We ran DFT (r2SCAN) on Pd5In2Sn in I4/mmm and found that its nearest neighbours (Pd–In) is 2.73 Å, its nearest neighbours (Pd–Pd) is 2.80 Å and its nearest neighbours (Pd–Sn) is 2.80 Å.

We ran DFT (r2SCAN) on Mn2Y2C3 in C2/m and found that its electrons per atom (filled shells, Y 4d) is 2.0, its electrons per atom (filled shells, Mn 3d) is 5.7, its band centre from the Fermi level (filled shells, Mn 3d) is -2.80 eV, its electrons per atom (filled shells, C 2p) is 3.3 and its band centre from the Fermi level (filled shells, C 2p) is -3.67 eV.